At the PBE level, HgZnTe2 (No. 156) shows a density of 6.533 g/cm³, a mean distance to the nearest neighbour of 2.742 Å, a lattice constant a of 4.535 Å, a lattice constant c of 22.31 Å and a mean distance from the Hg site to its 4 nearest neighbours of 2.843 Å.
At the PBEsol level, Sn3SSe2 (No. 71) shows a density of 5.974 g/cm³, a mean distance to the nearest neighbour of 2.908 Å, a lattice constant a of 4.149 Å, a lattice constant b of 5.880 Å, a lattice constant c of 12.45 Å and a mean distance from the Sn site to its 6 nearest neighbours of 2.936 Å.
At the PBEsol level, Sc2YN3 (P-3m1) shows a density of 5.019 g/cm³, a mean distance to the nearest neighbour of 2.285 Å, a lattice constant a of 3.254 Å, a lattice constant c of 15.94 Å and a mean distance from the Y site to its 6 nearest neighbours of 2.366 Å.
According to PBE, Ba3TaPb2O9 (No. 123) has a density of 7.892 g/cm³, a mean distance to the nearest neighbour of 2.267 Å, a lattice constant a of 4.272 Å, a lattice constant c of 13.27 Å and a mean distance from the Pb site to its 6 nearest neighbours of 2.212 Å.
At the PBEsol level, europium monoxide (No. 160) (remark: not the ground state) shows a density of 7.139 g/cm³, a mean distance to the nearest neighbour of 2.329 Å, a lattice constant a of 3.800 Å, a lattice constant c of 9.372 Å and a mean distance from the Eu site to its 4 nearest neighbours of 2.332 Å. Measurements on EuO (halite, Fm-3m) find a density of 8.25 g/cm³ (calculated from molar volume).
According to PBEsol, HfZr2Ti2N5 (No. 166) has a density of 8.139 g/cm³, a mean distance to the nearest neighbour of 2.188 Å, a lattice constant a of 3.129 Å, a lattice constant c of 38.02 Å and a mean distance from the Ti site to its 6 nearest neighbours of 2.161 Å.
According to PBEsol, Mn3FeF8 (P2/m) has a density of 4.103 g/cm³, a mean distance to the nearest neighbour of 2.048 Å, a lattice constant a of 4.791 Å, a lattice constant b of 3.287 Å, a lattice constant c of 9.578 Å and a β of the conventional cell of 90.04 °.
According to PBEsol, 3C-SiC (F-43m) (+0.5% biaxial strain in the (001) plane) has a density of 3.195 g/cm³, a mean distance to the nearest neighbour of 1.892 Å, a shortest distance from Si to its first shell of neighbours of 1.892 Å, a longest distance from Si to its first shell of neighbours of 1.892 Å and a strain normal to the (001) plane of -0.354 %. In experiments on unstrained SiC (β, F-43m), the density is 3.16 g/cm³.
At the rev-vdW-DF2 level, Pb4SSe2Te (Pm) shows a density of 7.891 g/cm³, a mean distance to the nearest neighbour of 3.017 Å, a lattice constant a of 4.420 Å, a lattice constant b of 4.394 Å, a lattice constant c of 12.42 Å and a β of the conventional cell of 90.04 °.
At the PBEsol level, GaAlSb2 (No. 46) shows a density of 4.878 g/cm³, a mean distance to the nearest neighbour of 2.655 Å, a lattice constant a of 8.685 Å, a lattice constant b of 8.685 Å and a lattice constant c of 12.28 Å.
According to PBE+D3(BJ), Ga2TeSe (No. 160) (remark: doubtful) has a density of 5.296 g/cm³.
At the r2SCAN level, SnC3O8 (C2) shows a density of 4.167 g/cm³, a mean distance to the nearest neighbour of 1.424 Å, a lattice constant a of 5.857 Å, a lattice constant b of 5.913 Å, a lattice constant c of 6.508 Å and a β of the conventional cell of 90.03 °.